We ran r2SCAN+rVV10 on a lead atom occupying a manganese lattice site in LuMnO3 [Pnma] (25% Pb) and found that its net spin moment of the cell is 11 μB and its largest spin moment on one atom is 3.322 μB.

When an oxygen atom occupying a fluorine lattice site in NaLi2MoF6 [R-3] (1 in 24) is calculated with PBEsol, the net spin moment of the cell is 11 μB and the largest spin moment on one atom is 1.912 μB.

We ran r2SCAN-L on a lanthanum atom occupying a niobium lattice site in B-Nb2O5 [C2/c] (1 in 8) and found that its net spin moment of the cell is 2 μB and its largest spin moment on one atom is 0.927 μB.

We ran LDA on a rhodium atom occupying a germanium lattice site in GeS2 [P4_2/nmc] (1 in 8) (remark: doubtful) and found that its net spin moment of the cell is 0.065 μB and its largest spin moment on one atom is 0.014 μB.

When neutral vanadium on the magnesium site in Mg3VO4 [Pm-3m] (32-atom cell) is calculated with PBEsol, the net spin moment of the cell is 3 μB and the largest spin moment on one atom is 2.423 μB.

When an aluminum atom occupying a lead lattice site in PbHfO3 [R3c] (1 in 6) is calculated with r2SCAN, the net spin moment of the cell is 1 μB and the largest spin moment on one atom is 0.173 μB.

When a lead atom occupying a thallium lattice site in Tl2ReCl6 [Fm-3m] (1 in 8) is calculated with r2SCAN (remark: not the ground state), the net spin moment of the cell is 11 μB and the largest spin moment on one atom is 1.871 μB.

We ran PBEsol on Zn substituting for Al in AlN [F-43m] (1 in 27) and found that its net spin moment of the cell is 0.999 μB and its largest spin moment on one atom is 0.112 μB.